Calculated properties

PbThN (001) (P4/nmm) was studied in r2SCAN meta-GGA, where its surface energy γ equals 0.94 J/m^2.